Computed values

[r2SCAN+rVV10] UCa2K3Te6 [C2/m]: first moment of the normalized phonon density of states = 108 cm⁻¹, equivalent Debye temperature for the first phonon frequency moment = 206 K, widest gap in the phonon density of states = 0 cm⁻¹, zero-point vibrational energy = 20.0 meV/atom, constant-volume specific heat (Cv, 298 K) = 0.243 J/g·K
[r2SCAN+U] Cs2CrF6 [Fm-3m]: average frequency weighted by the Cs partial VDOS = 59 cm⁻¹, average frequency weighted by the Cr partial VDOS = 374 cm⁻¹, average frequency weighted by the F partial VDOS = 276 cm⁻¹
[r2SCAN+U] Ca2FeSbO6 [P21/c]: average frequency weighted by the Ca partial VDOS = 215 cm⁻¹, average frequency weighted by the Fe partial VDOS = 245 cm⁻¹, average frequency weighted by the Sb partial VDOS = 247 cm⁻¹, average frequency weighted by the O partial VDOS = 421 cm⁻¹
[r2SCAN+U] VMg2CaF8 [Cmmm]: average frequency weighted by the Ca partial VDOS = 252 cm⁻¹, average frequency weighted by the Mg partial VDOS = 331 cm⁻¹, average frequency weighted by the V partial VDOS = 263 cm⁻¹, average frequency weighted by the F partial VDOS = 291 cm⁻¹
[r2SCAN] SnZnF6 [R-3]: average frequency weighted by the Zn partial VDOS = 190 cm⁻¹, average frequency weighted by the Sn partial VDOS = 222 cm⁻¹, average frequency weighted by the F partial VDOS = 305 cm⁻¹
[r2SCAN+U] Ti2MnZnO6 [R3]: average frequency weighted by the Zn partial VDOS = 161 cm⁻¹, average frequency weighted by the Mn partial VDOS = 195 cm⁻¹, average frequency weighted by the Ti partial VDOS = 321 cm⁻¹, average frequency weighted by the O partial VDOS = 433 cm⁻¹
[r2SCAN+U] V2FeAg3O8 [C2/c]: average frequency weighted by the Ag partial VDOS = 75 cm⁻¹, average frequency weighted by the Fe partial VDOS = 230 cm⁻¹, average frequency weighted by the V partial VDOS = 395 cm⁻¹, average frequency weighted by the O partial VDOS = 409 cm⁻¹
[r2SCAN+rVV10] Sc2TeS2 [Immm]: average frequency weighted by the Sc partial VDOS = 201 cm⁻¹, average frequency weighted by the Te partial VDOS = 92 cm⁻¹, average frequency weighted by the S partial VDOS = 243 cm⁻¹
[r2SCAN] CoNa3O2 [P42/mnm]: average frequency weighted by the Na partial VDOS = 184 cm⁻¹, average frequency weighted by the Co partial VDOS = 199 cm⁻¹, average frequency weighted by the O partial VDOS = 378 cm⁻¹
[r2SCAN] Al4CdAs4S [R3m]: average frequency weighted by the Cd partial VDOS = 99 cm⁻¹, average frequency weighted by the Al partial VDOS = 303 cm⁻¹, average frequency weighted by the As partial VDOS = 176 cm⁻¹, average frequency weighted by the S partial VDOS = 256 cm⁻¹
[r2SCAN] Ti2Er2O7 pyrochlore: average frequency weighted by the Er partial VDOS = 106 cm⁻¹, average frequency weighted by the Ti partial VDOS = 279 cm⁻¹, average frequency weighted by the O partial VDOS = 426 cm⁻¹
[r2SCAN] IrCuSiS4 [Imma]: average frequency weighted by the Cu partial VDOS = 131 cm⁻¹, average frequency weighted by the Ir partial VDOS = 166 cm⁻¹, average frequency weighted by the Si partial VDOS = 325 cm⁻¹, average frequency weighted by the S partial VDOS = 323 cm⁻¹
[r2SCAN] Al2CuAgS4 [I-42m]: average frequency weighted by the Ag partial VDOS = 77 cm⁻¹, average frequency weighted by the Cu partial VDOS = 109 cm⁻¹, average frequency weighted by the Al partial VDOS = 317 cm⁻¹, average frequency weighted by the S partial VDOS = 273 cm⁻¹
[r2SCAN+rVV10] NbAgRb2S4 [Fddd]: average frequency weighted by the Rb partial VDOS = 66 cm⁻¹, average frequency weighted by the Ag partial VDOS = 84 cm⁻¹, average frequency weighted by the Nb partial VDOS = 224 cm⁻¹, average frequency weighted by the S partial VDOS = 227 cm⁻¹
[r2SCAN] CuAlTeSe [I212121]: average frequency weighted by the Cu partial VDOS = 115 cm⁻¹, average frequency weighted by the Al partial VDOS = 293 cm⁻¹, average frequency weighted by the Te partial VDOS = 121 cm⁻¹, average frequency weighted by the Se partial VDOS = 151 cm⁻¹
[r2SCAN+rVV10] MoMgTeO6 [P21212]: average frequency weighted by the Mg partial VDOS = 294 cm⁻¹, average frequency weighted by the Mo partial VDOS = 285 cm⁻¹, average frequency weighted by the Te partial VDOS = 184 cm⁻¹, average frequency weighted by the O partial VDOS = 440 cm⁻¹
[r2SCAN+rVV10] PdSe2 [P21/c]: average frequency weighted by the Pd partial VDOS = 146 cm⁻¹, average frequency weighted by the Se partial VDOS = 167 cm⁻¹
[r2SCAN] Al2CaSi2 [P-3m1]: first moment of the normalized phonon density of states = 248 cm⁻¹, equivalent Debye temperature for the first phonon frequency moment = 476 K, widest gap in the phonon density of states = 25 cm⁻¹, zero-point vibrational energy = 46.1 meV/atom, constant-volume specific heat (Cv, 298 K) = 0.728 J/g·K [lab value: Debye temperature 390 K (Al2CaSi2 type, calorimetric, relaxation calorimetry)]
[r2SCAN+rVV10] C10H16CdN6NiO2 [C2/c]: average frequency weighted by the Cd partial VDOS = 109 cm⁻¹, average frequency weighted by the Ni partial VDOS = 267 cm⁻¹, average frequency weighted by the C partial VDOS = 779 cm⁻¹, average frequency weighted by the O partial VDOS = 541 cm⁻¹, average frequency weighted by the N partial VDOS = 560 cm⁻¹, average frequency weighted by the H partial VDOS = 1712 cm⁻¹
[r2SCAN] ZrSc2MnS6 [R3]: average frequency weighted by the Mn partial VDOS = 131 cm⁻¹, average frequency weighted by the Sc partial VDOS = 203 cm⁻¹, average frequency weighted by the Zr partial VDOS = 153 cm⁻¹, average frequency weighted by the S partial VDOS = 231 cm⁻¹
[r2SCAN] TlHf2C MAX phase: average frequency weighted by the Hf partial VDOS = 142 cm⁻¹, average frequency weighted by the Tl partial VDOS = 82 cm⁻¹, average frequency weighted by the C partial VDOS = 570 cm⁻¹
[r2SCAN] KH3FPO4 [P21/c]: average frequency weighted by the K partial VDOS = 115 cm⁻¹, average frequency weighted by the H partial VDOS = 1541 cm⁻¹, average frequency weighted by the P partial VDOS = 627 cm⁻¹, average frequency weighted by the O partial VDOS = 496 cm⁻¹, average frequency weighted by the F partial VDOS = 225 cm⁻¹
[r2SCAN] KLaSiC4N8 [P21212]: average frequency weighted by the K partial VDOS = 100 cm⁻¹, average frequency weighted by the La partial VDOS = 131 cm⁻¹, average frequency weighted by the Si partial VDOS = 533 cm⁻¹, average frequency weighted by the C partial VDOS = 862 cm⁻¹, average frequency weighted by the N partial VDOS = 587 cm⁻¹
[r2SCAN+U] Mo2La2O7 [I41/a]: average frequency weighted by the La partial VDOS = 132 cm⁻¹, average frequency weighted by the Mo partial VDOS = 232 cm⁻¹, average frequency weighted by the O partial VDOS = 397 cm⁻¹